Calculated properties

We ran r2SCAN0 on Ca2HfO4 in Pbam and found that its mean atomic volume is 13.0 A^3/atom. When a (101̄1)-oriented rhombohedral RuCu₃O₆ surface in R3̄ is calculated with r²SCAN, the surface energy is 0.96 J/m². We ran Boltzmann equation in r2SCAN, with K's mass set to 2 on orthorhombic GaKSb₄ in Pnma (temperature: 300, mass of: K, mass: 2.0) and found that its κ_l,avg (300 K, BTE, r2SCAN, mass of one element modified) is 2.89 W m-1 K-1, its phonon thermal conductivity κ_ph in the highest-κ direction at room temperature, from the Boltzmann equation with r2SCAN and a modified mass for one element is 6.06 W m-1 K-1, its lattice thermal conductivity along the least conductive direction at room temperature (BTE, r2SCAN, one element's atomic mass modified) is 1.25 W m-1 K-1, its κ_lat anisotropy ratio (max/min) at room temperature from the r2SCAN phonon BTE with mass substitution on a single element is 4.84, its mean phonon thermal conductivity of the isotopically pure crystal at room temperature from the Boltzmann transport equation in r2SCAN, with the mass of one element altered is 2.93 W m-1 K-1 and its mean phonon Γ/ω at room temperature (r2SCAN BTE, atomic mass of one species altered) is 2.60 %. We ran r²SCAN on a (110)-oriented orthorhombic ZnCu₂SiSe₂S₂ surface in Pmn2₁ and found that its ionization energy is 5.03 eV. When a (112̄0)-oriented hexagonal IrMn₃Nb₂ surface in P6₃/mmc is calculated with r²SCAN, the surface energy is 2.45 J/m². We ran GGA-PBEsol on Zr3RhO in Cmcm (temperature: 300) (remark: without scattering by electrons; metallic, and in good metals electrons carry most of the heat; the lattice part leaves out scattering by electrons, so may be too high) and found that its maximum directional κ_lat at room temperature from the phonon BTE with PBEsol force constants is 5.85 W m-1 K-1, its κ_l,avg (300 K, isotopically pure, BTE, PBEsol) is 5.21 W m-1 K-1, its κ_L along a at room temperature (PBEsol, phonon BTE) is 5.85 W m-1 K-1, its κ_ph,b (300 K, PBEsol BTE) is 4.21 W m-1 K-1 and its lattice thermal conductivity κ_l parallel to c at room temperature from Boltzmann transport calculations with the PBEsol functional is 5.33 W m-1 K-1. When WO3 in P21/c is calculated with HSE, the calculated direct gap E_g^dir is 3.21 eV. When WO3 (monoclinic, P21/c) is measured, the band gap is 2.8 eV. We ran r²SCAN on orthorhombic MoNb in Cmmm and found that its calculated bandgap energy is 0.00 eV.